When AlEt3 adsorbed on Si(100)-(2×1), with one Cl on each dimer atom (coverage 0.85 per nm², reacted: split into AlC4H10Cl (with Cl from the surface, unbound) and C2H5 (on Si), 1 Al-C bond opened) is calculated with HSE06-D3//r2SCAN+rVV10 (remark: not checked against measurements; counts from the monomer, though the vapour can be largely dimers; other products may be lower), the reaction energy for chemisorption from the gas, with reaction at the surface (negative = exothermic) is -1.74 eV.
When the splitting of an adsorbed H2 molecule into 2 H adatoms on W(110) is calculated with rev-vdW-DF2 (remark: this method missed its lab check), the activation energy (Ea) relative to the adsorbed reactant state is 0.04 eV and the transition-state energy relative to the gas-phase reactant is -0.39 eV.
When one impact of a neutral 5 eV H atom on rearranged amorphous Si3N4 with NH2 and NH groups (normally incident, aimed 1.12 Å from N at depth 4.2 Å and 0.41 Å from Si at depth 5.2 Å, substrate temperature 0 K, depths relative to the highest substrate atom, negative above it) is calculated with r2SCAN molecular dynamics (remark: the total energy wasn't well conserved; one trajectory, not a mean; a learned potential made the glass), the E_kin of the slab at 55.4 fs is 0.44 eV and the E_kin of the slab at 96.7 fs is 0.41 eV.
When Y2Rh3Ge (space group R-3m) (r2SCAN-relaxed structure) is calculated with r2SCAN + spin-orbit coupling, the average Fermi velocity is 5.16 ×10⁵ m/s.
We ran transition-state theory on HSE06-D3(BJ)//r2SCAN+rVV10 on the reaction O-[C3H7Cl2Si]* + MoCl5 → O-MoCl4* + [C3H7Cl2Si]Cl at a full inhibitor layer of trichloro(propyl)silane (bound by Si(nPr)Cl3 + H* → SiC3H7Cl2* + HCl; 2.7 per nm²), less one molecule per cell, on a-Al2O3 (7.2 OH/nm²) (1.11 nm² periodic slab, gas held at 10 Pa) (remark: not checked against measurements; an unconfirmed saddle; one patch of a glass that a learned potential made; the slab has a lower form; with estimated vibrations) and found that its log10 k_fwd (k_fwd in s⁻¹, adsorbed reactant) at 400 °C is 0.2.
We ran transition-state theory on HSE06-D3(BJ)//r2SCAN+rVV10 on H2 adsorbed on hydroxylated monoclinic ZrO2(-111), with 4.5 bridging OH per nm², carrying the product of O-H* + Ru(EtCp)2 → O-Ru(EtCp)* + EtCpH (1.33 nm² periodic slab, gas held at 10 Pa) (remark: not checked against measurements; the precursor's own reaction is doubtful) and found that its common logarithm of the fraction of sites occupied by the intact molecule at equilibrium at 250 °C, disregarding reactions is -9.1.
When *HN(CH3)2 → *N(CH3)2 + *H on Al3Ti(110) (Al-terminated) is calculated with RPBE//rev-vdW-DF2, the activation energy (Ea) relative to the adsorbed reactant state is 1.27 eV and the transition-state energy relative to the gas-phase reactant is 0.76 eV.
When the aqueous cleavage of the Si-Si bond of Si(OSiH3)(SiH3)2-SiH3 (a cluster model of silicon under its native oxide) by HF (1 M etchant, 3 more waters treated explicitly, associative channel) is calculated with PBE0-D3(BJ)/SMD//B3LYP-D4 (remark: this method missed its lab check; the change with temperature is unreliable), the base-10 logarithm of the per-bond Eyring rate in s⁻¹ at 80 °C and an etchant concentration of 1 mol L⁻¹ is -3.9.
When Al(CH3)3* + MoO2I2* → Al(CH3)3I* + MoO2I* on Mo(110) is calculated with r2SCAN+rVV10//rev-vdW-DF2 (remark: the same calculation in rev-vdW-DF2 missed its lab check; close to its periodic image, so may depend on the cell's size; only an estimate, as no saddle converged), the activation energy relative to the separately adsorbed reactants is 1.37 eV.
When adsorbed CH2C(CH2)NC(CH2)N on the Ni-terminated (100) surface of δ-Ni2Si (axis convention b < a < c) is calculated with rev-vdW-DF2, the total net Bader charge summed over the adsorbate atoms is -1.53 e, the adsorption-induced work function shift Δφ for a surface area of 1.05 nm² per adsorbate is -0.12 eV and the highest unscaled harmonic adsorbate frequency ω_max is 3066 cm⁻¹.
When polar orthorhombic (Pca2_1) Hf0.5Zr0.5O2, Nb on 12.5% of cation sites, compensating cation vacancies on 3.12% of cation sites (zero stress, single Zr14Hf13Nb4O64 SQS, homogeneous polarization switching via the tetragonal phase) is calculated with DFT-LDA (remark: not checked against measurements; the tetragonal structure is no minimum here, so the path may pass by others), the barrier height for polarization switching is 58.8 meV per formula unit, the ΔE(reversed − initial), same dopant site occupancy is 5.6 meV per formula unit and the Psp (half the switching charge along c) is 58.7 μC cm⁻².
When NO adsorbed on Si-terminated tetragonal WSi2(112) is calculated with rev-vdW-DF2 (remark: this method missed its lab check on binding energies; the surface itself rearranges), the G_ads (harmonic), 10 Pa, 200 °C is -1.38 eV, the G_ads (harmonic), 10 Pa, 300 °C is -1.12 eV and the G_ads (harmonic), 10 Pa, 400 °C is -0.86 eV.
When bis(cyclopentadienyl)dimethylhafnium adsorbed on a full inhibitor layer of bis(dimethylamino)dimethylsilane (bound by SiMe2(NMe2)2 + H* → SiC4H12N* + C2H7N; 1.7 per nm²), less one molecule per cell, on a-HfO2 (6.7 OH/nm²) (lateral cell area: 1.19 nm²) is calculated with optB88-vdW//r2SCAN+rVV10 (remark: not checked against measurements; one patch of a glass that a learned potential made), the molecular ΔE_ads (negative for binding) is -1.36 eV.
When a perovskite SrHfO3 supercell of 8 formula units with 2 Hf replaced by Ga and 1 O removed (lowest arrangement found, stress-free, space group Amm2) is calculated with GGA-PBEsol (remark: not checked against measurements; its symmetry isn't settled), the theoretical energy band gap is 3.1 eV.
When an F atom (bonded to Ir of the surface; one of 3 alike) of reacted SF6 (split into F3S (on Ir) and 3 × F (on Ir)) on clean (111) surface of iridium (adsorption density 0.98 nm⁻²) is calculated with PBEsol ΔSCF on r2SCAN+rVV10 geometries (remark: not checked against measurements; other products may be lower), the F 1s binding energy shift relative to F bonded to S in gas-phase SF6 (work function of the adsorbate-free surface added) is -7.01 eV.
We ran B3LYP-D4/C-PCM with no outer waters on aqueous [Hf(SO4)(H2O)7]²⁺ (square antiprismatic, singlet, ligand bound by 1 sulfuryl O; ligand, in any protonation state: sulfate) and found that its O–H bond length of the H with the most positive partial charge is 0.972 Å, its zero-point energy is 507.2 kJ mol⁻¹ and its Hf coordination number is 8.